compound, symmetry, case, theory, remark, surface energy γ [J m-2]
ScRhPtSn, I-4m2, "(100) surface plane, 6.3-Å-thick slab", HSE06, doubtful: it includes the strain energy of another functional's geometry, 1.54
MgNi3, P63/mmc, "(0001) surface plane, 8.2-Å-thick slab", r²SCAN, -, 1.74
Ca2Mg3Ag, P63/mmc, "(10-10) surface, 5.3 Å film", GGA-PBEsol, -, 0.71
AcOH, R-3m, "(10-10) surface, 7.2 Å film", HSE06, doubtful: it includes the strain energy of another functional's geometry, 1.01
ScNbP, Pnma, "(010) surface plane, 7.1-Å-thick slab", GGA-PBEsol, -, 2.26
TiVO4, Pmc21, "(010) surface plane, 8.7-Å-thick slab", r²SCAN, -, 1.50
Rb2SnZn2Te4, C2/m, "(010) surface plane, 6.7-Å-thick slab", r²SCAN, -, 0.30
Co4ZnGa3, P4/mmm, "(110) surface plane, 8.0-Å-thick slab", HISS, doubtful: it includes the strain energy of another functional's geometry, -0.48
La2Rh2Au, Cmmm, "(110) surface, 11.4 Å film", GGA-PBEsol, -, 1.24
Fe5PtPdNi3, P4mm, "(110) surface plane, 7.3-Å-thick slab", r²SCAN, doubtful: it includes the strain energy of another functional's geometry, 2.21
Y2IrGa3, P63/mmc, "(10-10) surface plane, 14.1-Å-thick slab", HSE06, doubtful: it includes the strain energy of another functional's geometry, 1.24
MgZrPdZn, F-43m, "(110) surface, 9.2 Å film", GGA-PBEsol, -, 1.57
Cs2NaFeH6, P-3m1, "(11-20) surface, 9.2 Å film", HSE06, doubtful: it includes the strain energy of another functional's geometry, -0.14
IrGeP, Pmn21, "(100) surface plane, 10.1-Å-thick slab", optB86b-vdW, doubtful: it includes the strain energy of another functional's geometry, 1.86
Sc5Co, C2/m, "(100) surface plane, 20.3-Å-thick slab", HSEsol, doubtful: it includes the strain energy of another functional's geometry, 1.24
Ag4CuAl3, P2/m, "(110) surface plane, 12.3-Å-thick slab", EAM (force field), -, 1.07
Ta5NbMo6, Immm, "(001) surface plane, 6.8-Å-thick slab", PET-OMat-S (machine-learned potential), -, 2.65
Ta3Mo5, I4mm, "(100) surface, 6.7 Å film", HSE06, doubtful: it includes the strain energy of another functional's geometry, 3.26
ZnWN2, P63/mmc, "(11-20) surface plane, 5.8-Å-thick slab", r2SCAN+SOC, doubtful: it includes the strain energy of another functional's geometry, 2.71
Nb5Ge, Cmmm, "(010) surface plane, 6.8-Å-thick slab", HSE06, doubtful: it includes the strain energy of another functional's geometry, 2.83
beta-LiAlH4, -, "(001) surface plane, 7.8-Å-thick slab", HSE06, -, 0.13
CdS, P42/mnm, "(001) surface plane, 10.4-Å-thick slab", HISS, doubtful: it includes the strain energy of another functional's geometry, 0.50
MgHf2Zr, P4mm, "(110) surface plane, 10.9-Å-thick slab", GGA-PBEsol, -, 1.69
MgCdSSe, P4/mmm, "(110) surface plane, 13.6-Å-thick slab", r²SCAN, -, 0.30
V2Pd5, C2/c, "(001) surface plane, 10.4-Å-thick slab", r²SCAN, doubtful: it includes the strain energy of another functional's geometry, 1.85
Fe2Co, P-6m2, "(11-20) surface plane, 7.3-Å-thick slab", EAM (force field), "doubtful: the cells may differ in a second way, such as a distortion that only some of them made, so their differences needn't come from the stated change", 1.88
Mg2Cd2Se3Te, R3m, "(11-20) surface plane, 10.8-Å-thick slab", MACE-MPA-0+D3(BJ) (machine-learned potential), -, 0.46
SrCa2O3, P-3m1, "(10-10) surface plane, 9.0-Å-thick slab", TPSS, doubtful: it includes the strain energy of another functional's geometry, 1.88
La5GaSe4, I4/m, "(100) surface plane, 9.6-Å-thick slab", r²SCAN, -, 0.90
Ag2Zn2TeO6, C2/m, "(010) surface, 9.2 Å film", r2SCAN+D3(BJ), -, 0.87
LaTiGe, P4/nmm, "(100) surface, 10.3 Å film", HSE06, doubtful: it includes the strain energy of another functional's geometry, 1.32
SrAgCu, P-6m2, "(11-20) surface plane, 6.7-Å-thick slab", PET-OMAD-S (machine-learned potential), -, 0.80